DFT results

## Li5CuS3 (Imm2)
DFT-r2SCAN results
density: 2.41 g/cm³
energy above competing phases: 13 meV/atom
cohesive energy: 3.57 eV/atom

## CuHg2GaTe4 (I-42m)
r²SCAN+rVV10 results
density: 7.08 g/cm³
energy above competing phases: 13 meV/atom
cohesive energy: 2.56 eV/atom

## ZrRu2S4 (Fd-3m)
DFT-PBE results
density: 5.28 g/cm³
cohesive energy: 5.12 eV/atom

## LaAc3Fe4O12 (Im-3m)
r²SCAN+U results
density: 8.22 g/cm³
energy above competing phases: 26 meV/atom

## CsCaI3 (P6_3/mmc)
r²SCAN+rVV10 results
density: 4.04 g/cm³
cohesive energy: 3.30 eV/atom
expt.: CsCaI3 (Pnma): density = 4.1 g/cm³ (single crystal)

## NaLiThTeO6 (P4_2/m)
DFT-r2SCAN results
density: 6.24 g/cm³
cohesive energy: 5.14 eV/atom

## cryolite-type Na3CuF6
DFT-r2SCAN results
density: 3.43 g/cm³
energy above competing phases: -60 meV/atom
cohesive energy: 3.77 eV/atom

## CsPtAs3 (Cmcm)
r²SCAN+rVV10 results
density: 5.32 g/cm³
energy above competing phases: 409 meV/atom
cohesive energy: 3.42 eV/atom
states at Fermi level: 0.27 per eV per atom

## V5B2Te (I4/mcm)
DFT-r2SCAN results
density: 6.85 g/cm³
cohesive energy: 5.24 eV/atom
states at Fermi level: 0.57 per eV per atom

## fergusonite-type NdTaO4
DFT-r2SCAN results
density: 8.11 g/cm³
energy above competing phases: -61 meV/atom

## LaNi2Al2 (P-3m1)
DFT-r2SCAN results
density: 5.41 g/cm³
energy above competing phases: 311 meV/atom
cohesive energy: 4.36 eV/atom
states at Fermi level: 0.74 per eV per atom

## MgNiIrGa (F-43m)
DFT-r2SCAN results
density: 10.65 g/cm³
cohesive energy: 4.50 eV/atom
states at Fermi level: 0.32 per eV per atom